First-principles data

[r2SCAN+rVV10] H-terminated diamond(100)-(2×1), one H per dimer atom, at an adsorbed HCl density of 2.0 per nm², 1.01 nm² surface cell (remark: a rebuilt layer, which a real surface needn't reach; from a provisional projection): mean ICOHP of the intact back bonds to C before the modification (surface C bonded to 1 Cl of the added atoms) = -10.07 eV, mean ICOHP of the intact back bonds to C after the modification (surface C bonded to 1 Cl of the added atoms) = -10.09 eV